## InN [P-6m2, no. 187]
DFT (LDA) results
remark: doubtful: it includes the strain energy of another functional's geometry
energy difference ΔE with respect to the wurtzite phase: 371.6 meV/atom

## rock-salt GaN [Fm-3m]
WC results
energy difference ΔE with respect to the wurtzite phase: 417.3 meV/atom

## rock-salt AlN
PBE+D3 results
energy difference ΔE with respect to the wurtzite phase: 131.4 meV/atom

## zinc-blende SiC
PET-OMAD-S (machine-learned potential) results
energy difference ΔE with respect to the wurtzite phase: -6.20 meV/atom

## BP [P-6m2, no. 187], started as WC type
AM05 results
remark: doubtful: it includes the strain energy of another functional's geometry
energy difference ΔE with respect to the wurtzite phase: 1188 meV/atom

## h-BN, started as P63/mmc
DFT (PBEsol) results
remark: doubtful: it includes the strain energy of another functional's geometry
energy difference ΔE with respect to the wurtzite phase: 17.37 meV/atom

## body-centered tetragonal ZnO
DFT (PBE) results
energy difference ΔE with respect to the wurtzite phase: 23.08 meV/atom

## CdS [P63/mmc, no. 194]
DFT (r2SCAN) results
energy difference ΔE with respect to the wurtzite phase: 132.6 meV/atom